Calculated properties

When Ni in an interstitial position in m-HfO2 (charge +3, spin 1/2, about C1 symmetry, nucleus: O with 1 Ni at 1.83 Å and 3 Hf at 2.18 to 2.22 Å, 1.83 Å from the atom with the most spin, the higher in isotropic coupling's size of 2 such) is calculated with PBEsol on HSE06 geometries, the a_iso(¹⁷O) is -2.12 MHz, the electron–nuclear dipolar coupling constant T for ¹⁷O (A∥ = A_iso + 2T) is 1.44 MHz, the nuclear quadrupole coupling constant of ¹⁷O is -5.67 MHz and the integrated spin magnetization in the atom's Voronoi volume is 0.003 electrons.
When Hf0.5Zr0.5O2 in the tetragonal P42/nmc structure with V replacing 6.25% of the cations and N replacing 3.12% of the anions (zero pressure, one Hf15Zr15V2O62N2 SQS) is calculated with r2SCAN+rVV10 (remark: not checked against measurements), the min(apc, bpc, cpc) is 5.055 angstrom, the intermediate edge length of the pseudocubic cell is 5.063 angstrom and the maximum pseudocubic lattice parameter is 5.207 angstrom.